Simulation summary

1. rhombohedral Y₄MgZnAl₂ (R3̄m): DFT (r2SCAN) stiffness coefficient c11 131 GPa, stiffness coefficient c12 35.6 GPa, stiffness coefficient c13 18.2 GPa, stiffness coefficient c33 149 GPa, stiffness coefficient c44 36.5 GPa, stiffness coefficient c14 -18.1 GPa
2. Sc2Se3 (C2/c): DFT (r2SCAN) formation energy relative to the convex hull 35 meV/atom, cohesive energy 5.06 eV per atom, theoretical density 4.49 g/cm³; vs experiment: Sc2Se3 (Fddd): cohesive energy 4.91 eV per atom (heats of formation); Sc2Se3 (Sc2S3 type, orthorhombic, Fddd): density 4.55 g/cm³ (298 K)